Q: What does LDA give for a sheet of SnP2O6F2 (space group P-3) (1 layer)?
A: The cleavage energy E$_{cl}$ is 0.30 J/m².